At the HSE06, on the structure from HSEsol level, CaLa2Se4 in I-42d, No. 122 shows an electronic permittivity in HSE06 of 7.52.
At the HSE06, on the structure from r²SCANh level, Ba3Nb5O14N in Pc shows an electronic permittivity in HSE06 of 4.78.
At the HSE06, on the structure from r²SCAN+rVV10 level, CaBi2Te4 in R-3m, No. 166 shows an electronic permittivity in HSE06 of 13.54.
According to HSE06, on the structure from r²SCAN+rVV10, NaSbTe2 in R-3m, No. 166 has an electronic permittivity in HSE06 of 14.06.
At the HSE06, on the structure from r²SCAN level, KAsP2O7 in C2/c shows an electronic permittivity in HSE06 of 2.59.